DFT results

The neutral point defect Vac_Ni (next to 4 Al, 5 Co and 3 Ni) in monoclinic Co₂Ni₃Al₂ [C2/m] (28-atom simulation cell, with respect to the elemental phases) was studied in DFT-PBEsol, where its formation energy E_f equals 1.72 eV.

The neutral point defect Vac_Pd (site 1 of 3) in orthorhombic Pd₅Te [Cmmm] (supercell size: 36 atoms, chemical potential limit: Pd-rich) was studied in DFT-PBEsol, where its formation energy E_f equals 0.27 eV.

The neutral point defect Vac_Sc in cubic Sc₃SnO [Pm3̄m] (35-atom simulation cell, with respect to the elemental phases) was studied in MACE-MPA-0 (machine-learned potential), where its formation energy E_f equals 0.48 eV.

Within SevenNet-0 (machine-learned potential), a neutral Mg-on-Ni antisite in MgScNi4 [F-43m] (24-atom cell, from the pure elements) is found to have a formation energy E_f of 0.90 eV.

Within GAM, the neutral point defect Vac_Fe (site 3 of 4) in rhombohedral Fe₇Co [R3̄m] (supercell size: 32 atoms, chemical potential limit: Co-rich) (remark: doubtful: it includes the strain energy of another functional's geometry) is found to have a formation energy E_f of 2.40 eV.

A neutral C interstitial in Ca2HfPt4Ga3 [P-4m2] (30-atom cell, from the pure elements) was studied in optB88-vdW (remark: doubtful: it includes the strain energy of another functional's geometry), where its formation energy E_f equals 1.32 eV.

Within TM, a neutral Au-on-Sb antisite in Cs4Au2AsSb [Amm2] (32-atom cell, from the pure elements) (remark: doubtful: it includes the strain energy of another functional's geometry) is found to have a formation energy E_f of 2.16 eV.

The neutral point defect Vac_Ge in tetragonal GeSi₂ [I4₁/amd] (supercell size: 30 atoms, chemical potential limit: Ge-rich) was studied in DFT-PBEsol, where its formation energy E_f equals 3.41 eV.

Within DFT-r2SCAN, the neutral point defect Heᵢ in tetragonal TaMnGa₂ [P4/mmm] (32-atom simulation cell, with respect to the elemental phases) is found to have a formation energy E_f of 3.08 eV.

The neutral point defect Se_Sn (site 2 of 2) in trigonal TaSn₂S₃Se₃ [P3m1] (36-atom simulation cell, with respect to the elemental phases) was studied in DFT-r2SCAN (remark: doubtful: it includes the strain energy of another functional's geometry), where its formation energy E_f equals 2.10 eV.

Within PET-OMat-S (machine-learned potential), a neutral As-on-In antisite (site 6 of 6) in In6P2As3Sb [P1] (24-atom cell, from the pure elements) is found to have a formation energy E_f of 1.34 eV.

The neutral point defect P_As (site 2 of 3) in monoclinic Ga₄Al₂P₃As₃ [Pm] (24-atom simulation cell, with respect to the elemental phases) was studied in r2SCAN+D3(BJ) (remark: doubtful: it includes the strain energy of another functional's geometry), where its formation energy E_f equals -0.14 eV.